First-principles data

1. HgMnO6W (P312): r2SCAN+U atomic volume 12 Å^3/atom
2. N2ScTi (Fd-3m): DFT-r2SCAN atomic volume 10 Å^3/atom
3. ordered Sn0.25Ge0.5Si0.25 (I-42d): DFT-HSE06 atomic volume 25 Å^3/atom
4. AgCl32Cs15I16Pd8 (C2): HSEsol atomic volume 33 Å^3/atom
5. CsScHf3N5 (P2/m): r2SCAN+rVV10 atomic volume 14 Å^3/atom
6. ordered Rb0.5K0.5Ti2W5Bi (P4/nmm): r2SCAN+rVV10 atomic volume 21 Å^3/atom
7. Mo4Ni3O15 (P-1): r2SCAN+U+rVV10 atomic volume 12 Å^3/atom
8. GaPt2Y (P63/mmc): DFT-r2SCAN atomic volume 19 Å^3/atom
9. Ca7Ga16PtS16Se16 (P2): r2SCANh atomic volume 24 Å^3/atom
10. Mo3O8Zr (P-3m1): DFT-r2SCAN atomic volume 12 Å^3/atom
11. S6Sc2Ta (C2/m): r2SCAN+D4 atomic volume 21 Å^3/atom
12. Al2P4Zn3 (P-42c): DFT-r2SCAN atomic volume 19 Å^3/atom
13. Ag5AuS12Sb4Sc2 (P-1): r2SCAN+rVV10 atomic volume 25 Å^3/atom
14. BiCdSbO6 (P312): r2SCAN+rVV10 atomic volume 13 Å^3/atom
15. N6Si2Ta2W (Cmcm): DFT-r2SCAN atomic volume 10 Å^3/atom
16. Rb5CuO3 (Immm): r2SCAN+rVV10 atomic volume 24 Å^3/atom